Calculated properties

1. protonolysis reaction Ga(C$_{2}$H$_{5}$)$_{3}$(g) + CH$_{3}$SH(g) → Ga(C$_{2}$H$_{5}$)$_{2}$(CH$_{3}$S)(g) + C$_{2}$H$_{6}$(g): ωB97X-D3(BJ) Ga-S distance (new bond in the first product) 2.20 Å, Ga-S Mayer bond order (new bond in the first product) 1.16, Hirshfeld charge on the Ga in the first product 0.45 e, H-C distance (new bond in the second product) 1.10 Å, H-C Mayer bond order (new bond in the second product) 0.98